According to scalar-relativistic r²SCAN, the manganese–indium neutral-atom pair in isolation (minimum-energy electronic state among those found) has an energy of the second-lowest electron configuration found relative to the lowest at r = 1.5 Å of 0.81 eV, an energy of the second-lowest electron configuration found relative to the lowest at r = 1.6 Å of 0.94 eV, an energy of the second-lowest electron configuration found relative to the lowest at r = 1.8 Å of 0.79 eV, an energy of the second-lowest electron configuration found relative to the lowest at r = 2 Å of 0.57 eV, an energy of the second-lowest electron configuration found relative to the lowest at r = 2.2 Å of 0.09 eV and an energy of the second-lowest electron configuration found relative to the lowest at r = 2.4 Å of 0.34 eV. At the scalar-relativistic r²SCAN level, the zirconium–thallium neutral-atom pair in isolation (minimum-energy electronic state among those found) shows an energy of the second-lowest electron configuration found relative to the lowest at r = 0.4 Å of 0.39 eV, an energy of the second-lowest electron configuration found relative to the lowest at r = 0.45 Å of 0.84 eV, an energy of the second-lowest electron configuration found relative to the lowest at r = 0.5 Å of 0.28 eV, an energy of the second-lowest electron configuration found relative to the lowest at r = 0.6 Å of 0.10 eV, an energy of the second-lowest electron configuration found relative to the lowest at r = 0.7 Å of 0.45 eV and an energy of the second-lowest electron configuration found relative to the lowest at r = 0.8 Å of 0.08 eV. At the scalar-relativistic r²SCAN level, an isolated pair of neutral C and F atoms (lowest electronic state found) shows an energy of the second-lowest electron configuration found relative to the lowest at r = 0.7 Å of 0.08 eV. According to scalar-relativistic r²SCAN, the oxygen–iron neutral-atom pair in isolation (minimum-energy electronic state among those found) has an energy of the second-lowest electron configuration found relative to the lowest at r = 1 Å of 0.16 eV, an energy of the second-lowest electron configuration found relative to the lowest at r = 1.1 Å of 0.22 eV, an energy of the second-lowest electron configuration found relative to the lowest at r = 1.2 Å of 0.83 eV and an energy of the second-lowest electron configuration found relative to the lowest at r = 1.4 Å of 0.97 eV. According to scalar-relativistic r²SCAN, the neon–lead neutral-atom pair in isolation (minimum-energy electronic state among those found) has an energy of the second-lowest electron configuration found relative to the lowest at r = 0.9 Å of 0.49 eV, an energy of the second-lowest electron configuration found relative to the lowest at r = 1 Å of 0.50 eV, an energy of the second-lowest electron configuration found relative to the lowest at r = 2.4 Å of 0.73 eV, an energy of the second-lowest electron configuration found relative to the lowest at r = 2.6 Å of 0.48 eV and an energy of the second-lowest electron configuration found relative to the lowest at r = 2.8 Å of 0.31 eV. According to scalar-relativistic r²SCAN, the barium–rhenium neutral-atom pair in isolation (minimum-energy electronic state among those found) has an energy of the second-lowest electron configuration found relative to the lowest at r = 0.4 Å of 0.74 eV, an energy of the second-lowest electron configuration found relative to the lowest at r = 0.7 Å of 0.06 eV, an energy of the second-lowest electron configuration found relative to the lowest at r = 0.8 Å of 0.75 eV, an energy of the second-lowest electron configuration found relative to the lowest at r = 0.9 Å of 0.98 eV, an energy of the second-lowest electron configuration found relative to the lowest at r = 1.2 Å of 0.59 eV and an energy of the second-lowest electron configuration found relative to the lowest at r = 1.3 Å of 0.83 eV. According to scalar-relativistic r²SCAN, the palladium–thallium neutral-atom pair in isolation (minimum-energy electronic state among those found) has an energy of the second-lowest electron configuration found relative to the lowest at r = 1.4 Å of 0.23 eV, an energy of the second-lowest electron configuration found relative to the lowest at r = 1.5 Å of 0.38 eV and an energy of the second-lowest electron configuration found relative to the lowest at r = 1.6 Å of 0.74 eV. At the scalar-relativistic r²SCAN level, an isolated pair of neutral C and Hf atoms (lowest electronic state found) shows an energy of the second-lowest electron configuration found relative to the lowest at r = 0.5 Å of 0.66 eV, an energy of the second-lowest electron configuration found relative to the lowest at r = 0.6 Å of 0.12 eV, an energy of the second-lowest electron configuration found relative to the lowest at r = 0.7 Å of 0.47 eV, an energy of the second-lowest electron configuration found relative to the lowest at r = 0.8 Å of 0.92 eV, an energy of the second-lowest electron configuration found relative to the lowest at r = 0.9 Å of 0.74 eV and an energy of the second-lowest electron configuration found relative to the lowest at r = 1 Å of 0.18 eV.